Calculated properties

Crystal  Symmetry  Functional  Result
hexagonal MnPt5  #189  DFT (r2SCAN)  electrons per atom (filled shells, Mn 3d) 5.4; band centre from the Fermi level (filled shells, Mn 3d) -2.83 eV; electrons per atom (filled shells, Pt 5d) 9.0; band centre from the Fermi level (filled shells, Pt 5d) -3.30 eV
tetragonal Pt5GaSn  #123  DFT (r2SCAN)  electrons per atom (filled shells, Pt 5d) 9.0; band centre from the Fermi level (filled shells, Pt 5d) -3.01 eV; electrons per atom (filled shells, Ga 4s) 1.2; band centre from the Fermi level (filled shells, Ga 4s) -7.45 eV; electrons per atom (filled shells, Ga 4p) 2.4; band centre from the Fermi level (filled shells, Ga 4p) -3.74 eV
K2Pd(NO3)4  P21/c  DFT (r2SCAN)  electrons per atom (filled shells, O 2p) 4.4; band centre from the valence band top (filled shells, O 2p) -4.06 eV
TlCeIn2Cl6  R3  r²SCAN+U  electrons per atom (filled shells, Tl 6s) 1.9; band centre from the valence band top (filled shells, Tl 6s) -4.14 eV; electrons per atom (filled shells, Tl 6p) 0.7; electrons per atom (filled shells, Ce 5d) 1.5; electrons per atom (filled shells, Ce 4f) 1.2; band centre from the valence band top (filled shells, Ce 4f) -0.19 eV